According to DFT (r2SCAN), La11V4O26 in P-1 has a bulk modulus of 94 GPa.
At the DFT (r2SCAN) level, Na3InO3 in P-1 shows a bulk modulus of 48 GPa.
According to DFT (r2SCAN), TiPd5Si in P4/mmm has a bulk modulus of 190 GPa.
According to DFT (r2SCAN), Hf3MoC4 in R-3m has a bulk modulus of 271 GPa.
According to DFT (r2SCAN), SrRu2O6 in P-31m has a bulk modulus of 104 GPa.
At the DFT (r2SCAN) level, Sc3ReO in Pm-3m shows a bulk modulus of 140 GPa.
At the DFT (r2SCAN) level, LaNiAs in P63/mmc shows a bulk modulus of 102 GPa.
According to DFT (r2SCAN), Ti2CoNi5 in Cmcm has a bulk modulus of 207 GPa.
According to DFT (r2SCAN), AuHf8Ti15O48 in Cm has a bulk modulus of 170 GPa.
According to r2SCAN+U, murdochite-type Ni6MnO8 has a bulk modulus of 185 GPa.
According to r2SCAN+U, LuY15Mo16O48 in Cm has a bulk modulus of 186 GPa.
According to DFT (r2SCAN), ScPt5Si in P4/mmm has a bulk modulus of 223 GPa.
According to r2SCAN+rVV10, MgRuB in Fddd has a bulk modulus of 171 GPa.
At the DFT (r2SCAN) level, CaLaCr2O6 in Pmn21 shows a bulk modulus of 198 GPa.
According to r2SCAN+rVV10, Ag2CdGeSe4 in Pc has a bulk modulus of 51 GPa.
At the r2SCAN+rVV10 level, CdSnSbAs in I212121 shows a bulk modulus of 50 GPa.